{"compound": "O3TiTl2", "space_group": "Pnma", "method": "HSE06", "phonon thermal conductivity along a at 300 K from the BTE with HSE06 force constants [W/m·K]": 0.73, "κph,b (300 K, HSE06 BTE) [W/m·K]": 1.47, "lattice thermal conductivity along the c axis at 300 K (BTE, HSE06) [W/m·K]": 0.77, "phonon mean free path at which the normalized cumulative κL reaches 0.5 (BTE with HSE06, T = 300 K) [nm]": 2.6, "direction-averaged LTC in the isotopically pure limit at 300 K (phonon BTE at the HSE06 level) [W/m·K]": 0.99, "fractional four-phonon scattering rate Γ4/Γ_tot of heat-carrying phonons at 300 K from the HSE06 Boltzmann transport equation (BTE) [%]": 22.1}
{"compound": "BeCu2GeS4", "space_group": "I-42m", "method": "HSE06", "electronic contribution to the dielectric constant": 6.40, "lowest Γ-point optical vibrational wavenumber [cm^-1]": 102, "ω_max(Γ) with LO–TO splitting [cm^-1]": 578}
{"compound": "AlTbZn(10-12) slab", "space_group": "P63/mmc", "method": "r²SCAN", "work function φ [eV]": 3.5}
{"compound": "AgInSiSe4", "space_group": "I-4", "system": "(100) surface", "method": "r2SCAN+rVV10", "surface formation energy [J/m^2]": 0.7}
{"compound": "CdP2Sn chalcopyrite(001) slab", "method": "r²SCAN", "remark": "may be polar", "surface formation energy [J/m^2]": 0.8}
{"compound": "In2SnTe", "space_group": "I-42d", "system": "start: HSE06", "method": "G0W0@HSE06", "minimum direct energy gap Eg from HSE06-based G₀W₀ [eV]": 0.35, "smallest vertical gap relative to the band gap Eg, both from HSE06-based G₀W₀ [eV]": 0.00}
{"compound": "Sb2Sc3Se", "space_group": "Immm", "method": "r²SCAN", "avg. imaginary dielectric constant from band-to-band transitions (800–2500 nm)": 6.9, "average 700–1350 nm optical absorption per particle volume for a small spherical nanoparticle in water [μm² per μm³]": 7.7, "average 400–700 nm optical absorption per particle volume for a small spherical nanoparticle in water [μm² per μm³]": 13.2}
{"compound": "Ba6BiP3", "space_group": "Pmn21", "method": "r2SCAN+rVV10", "bulk modulus K [GPa]": 29}
{"compound": "AgAl5S8", "space_group": "P-4", "method": "r²SCAN", "frequency increase Δω of the highest Raman mode on a linear contraction of 1% [cm^-1]": 7.85}
{"compound": "CaO4Ti2", "space_group": "Cmcm", "method": "r2SCAN+rVV10", "net transport spin polarization along the majority-spin direction [%]": 0.00, "rms Fermi velocity [10⁵ m/s]": 2.06, "minimum plasma energy ħω_p over all directions [eV]": 1.00, "electron mean free path–resistivity product λρ_0 [10⁻¹⁶ Ω m²]": 28.1, "ρλ along the best axis [10⁻¹⁶ Ω m²]": 17.6, "ρ × λ (worst-case axis) [10⁻¹⁶ Ω m²]": 75.5}
{"compound": "Al3ZnZr2", "space_group": "R-3m", "method": "r2SCAN+rVV10", "bulk modulus K [GPa]": 123}
{"compound": "Al4Se3", "space_group": "Pnnm", "method": "r2SCAN+rVV10", "net magnetic moment μ [Bohr magnetons per atom]": 0.0}
{"compound": "GeHgN2", "space_group": "Pna21", "method": "r²SCAN", "V/N [Å³ per atom]": 14}
{"compound": "Ag2CdMg", "space_group": "Fm-3m", "method": "r²SCAN", "volumetric mass density [g/cc]": 8.00, "energy relative to competing phases [meV per atom]": -9, "E_coh [eV atom⁻¹]": 2.28, "density of states at the Fermi energy [per eV per atom]": 0.26}
{"compound": "Y5Sc4Ga4", "space_group": "I4/m", "method": "r²SCAN", "remark": "the magnetic order is undecided", "maximum local magnetic moment [μ_B]": 0.07, "μ_0M_s [T]": 0.01, "magnitude of the spin polarization at the Fermi level [%]": 38, "energy by which FM order is favored over the best competing order [meV per magnetic atom]": 1}
{"compound": "MgN2Ti", "space_group": "R-3m", "method": "r2SCAN+rVV10", "V/N [Å³ per atom]": 10}